* C₂As₂Te (space group P3̄m1), neutral C monovacancy (V_C), cell size N_atoms = 35: rSCAN density of states N(E) averaged over approximately EF ± 0.4 eV 0.214 states/eV per atom
* GeSb2Se2Te2 (space group R-3m), Bi substituting for Se, 1 in 8: optB88-vdW density of states N(E) averaged over approximately EF ± 0.4 eV 0.359 states/eV per atom
* CuPt-ordered GaAs₀.₅Sb₀.₅, neutral antisite Sb on the Ga sublattice (Sb_Ga) (next to 3 As and 1 Sb), cell size N_atoms = 28: PBE+D3(BJ) density of states N(E) averaged over approximately EF ± 0.4 eV 0.097 states/eV per atom
* HfZnGa (space group P6̄2m): PBEsol density of states N(E) averaged over approximately EF ± 0.4 eV 0.378 states/eV per atom
* TaPbS₂ (space group P6₃/mmc): LDA density of states N(E) averaged over approximately EF ± 0.4 eV 0.288 states/eV per atom
* La₂CuAl₇ (space group P4mm): r2SCAN+rVV10 density of states N(E) averaged over approximately EF ± 0.4 eV 0.359 states/eV per atom
* marcasite iron ditelluride, Co substitutional on Fe (Co_Fe), dopant: Co, 25%: LDA density of states N(E) averaged over approximately EF ± 0.4 eV 0.579 states/eV per atom
* La5Sn3 (space group P63/mcm), Ga substituting for Sn, 16.7% Ga: r²SCAN density of states N(E) averaged over approximately EF ± 0.4 eV 0.913 states/eV per atom